Calculated properties

r2SCAN with HSE06 band edges gives a H interstitial defect in Rb2Na3ReO6 [C2/m, no. 12] (Δμ at the growth limit of lowest defect ΔH_f) (remark: further charges may be stable) a formation energy at the VBM for charge state +1 of -2.08 eV and a formation energy at the VBM for charge state 0 of 0.06 eV.